DFT results

Formula & Symmetry & System & Method & Remark & Result \\
\hline
CsKAs3 & #69 & - & an independent-particle absorption spectrum (r²SCAN, shifted to HSE06's gap) & by direct transitions alone, 0.11 eV above the indirect gap & E(α = 1 μm⁻¹) 0.90 eV \\
tetragonal stannous fluoride & - & - & r²SCAN with independent particles and HSE06's gap, where absorption reaches 1 per μm & by direct transitions alone, 0.70 eV above the indirect gap & E(α = 1 μm⁻¹) 4.91 eV \\
KMg4As3 & R-3m & - & r²SCAN+rVV10 with independent particles and r²SCAN+rVV10's gap, where absorption reaches 1 per μm & - & E(α = 1 μm⁻¹) 1.79 eV \\
Sr3ScSbSe3 & #123 & - & r²SCAN+rVV10 with independent particles and HSE06's gap, where absorption reaches 1 per μm & - & E(α = 1 μm⁻¹) 0.51 eV \\
RaGe2Br6 & #65 & - & r²SCAN+rVV10 with independent particles and r²SCAN+rVV10's gap, where absorption reaches 1 per μm & - & E(α = 1 μm⁻¹) 0.72 eV \\
rhombohedral GeSe & R3m & - & r²SCAN+rVV10 with independent particles and r²SCAN+rVV10's gap, where absorption reaches 1 per μm & by direct transitions alone, 0.09 eV above the indirect gap & E(α = 1 μm⁻¹) 0.57 eV \\
germanium disulfide (GeS2) & #137 & - & r²SCAN+rVV10 with independent particles and HSE06's gap, where absorption reaches 1 per μm & by direct transitions alone, 0.33 eV above the indirect gap & E(α = 1 μm⁻¹) 2.59 eV \\
Hg3BO3 & #148 & - & r²SCAN with independent particles and HSE06's gap, where absorption reaches 1 per μm & by direct transitions alone, 0.71 eV above the indirect gap & E(α = 1 μm⁻¹) 2.81 eV \\
CaYAgS3 & #160 & - & r²SCAN with independent particles and HSE06's gap, where absorption reaches 1 per μm & by direct transitions alone, 0.81 eV above the indirect gap & E(α = 1 μm⁻¹) 2.41 eV \\
Li2Sr2MoN4 & P-1 & gap: HSE06, wavelength: 589, thickness: 500 & PBEsol with independent particles and HSE06's gap, where absorption reaches 1 per μm & by direct transitions alone, 0.13 eV above the indirect gap & E(α = 1 μm⁻¹) 2.83 eV \\
chalcopyrite LiInTe2 & I-42d & - & r²SCAN+rVV10 with independent particles and r²SCAN+rVV10's gap, where absorption reaches 1 per μm & - & E(α = 1 μm⁻¹) 2.02 eV \\
zirconium diselenide (ZrSe2) & #227 & - & r²SCAN with independent particles and r²SCAN's gap, where absorption reaches 1 per μm & - & E(α = 1 μm⁻¹) 0.55 eV \\
NbSeCl & #160 & gap: own, wavelength: 589, thickness: 500 & r²SCAN with independent particles and r²SCAN's gap, where absorption reaches 1 per μm & by direct transitions alone, 0.28 eV above the indirect gap & E(α = 1 μm⁻¹) 1.42 eV \\
copper zinc germanium selenide (Cu2ZnGeSe4) & #82 & - & an independent-particle absorption spectrum (r²SCAN, shifted to HSE06's gap) & - & E(α = 1 μm⁻¹) 1.12 eV; independent-particle electronic dielectric constant 9.52; variation of the optical absorption onset with polarisation 0.08 eV; birefringence at 1550 nm 0.017; n at 1550 nm 3.20; computed energy of the absorption threshold above the fundamental gap 0.07 eV \\
As8O11 & #1 & - & r²SCAN with independent particles and G0W0's gap, where absorption reaches 1 per μm & by direct transitions alone, 0.03 eV above the indirect gap & E(α = 1 μm⁻¹) 3.62 eV \\
I3Cl & #59 & - & r²SCAN+rVV10 with independent particles and HSE06's gap, where absorption reaches 1 per μm & by direct transitions alone, 0.38 eV above the indirect gap & E(α = 1 μm⁻¹) 2.38 eV \\
Rb2NiCl6 & #225 & - & r²SCAN+rVV10 with independent particles and r²SCAN+rVV10's gap, where absorption reaches 1 per μm & by direct transitions alone, 0.65 eV above the indirect gap & E(α = 1 μm⁻¹) 1.34 eV \\
K2AuSb & #63 & - & r²SCAN+rVV10 with independent particles and HSE06's gap, where absorption reaches 1 per μm & by direct transitions alone, 0.40 eV above the indirect gap & E(α = 1 μm⁻¹) 1.87 eV \\
Rb4Hg3Sn3F18 & C2/m & - & r²SCAN+rVV10 with independent particles and HSE06's gap, where absorption reaches 1 per μm & by direct transitions alone, 0.03 eV above the indirect gap & E(α = 1 μm⁻¹) 3.35 eV \\
RbPd2Se3 & #166 & - & an independent-particle absorption spectrum (r²SCAN, shifted to HSE06's gap) & - & E(α = 1 μm⁻¹) 1.28 eV; independent-particle electronic dielectric constant 10.47; variation of the optical absorption onset with polarisation 0.02 eV; computed energy of the absorption threshold above the fundamental gap 0.04 eV \\
MgGa2Se2S2 & R-3m & - & r²SCAN+rVV10 with independent particles and HSE06's gap, where absorption reaches 1 per μm & 1.32 eV above the gap & E(α = 1 μm⁻¹) 2.35 eV \\
SbIF2 & #38 & - & an independent-particle absorption spectrum (r²SCAN, shifted to HSE06's gap) & - & E(α = 1 μm⁻¹) 1.19 eV; independent-particle electronic dielectric constant 11.55; computed energy of the absorption threshold above the fundamental gap 0.01 eV \\
InAlSiS4 & Fdd2 & - & r²SCAN with independent particles and HSE06's gap, where absorption reaches 1 per μm & by direct transitions alone, 0.63 eV above the indirect gap & E(α = 1 μm⁻¹) 3.35 eV \\
LiSr2TcO6 & #87 & - & r²SCAN with independent particles and HSE06's gap, where absorption reaches 1 per μm & - & E(α = 1 μm⁻¹) 2.62 eV \\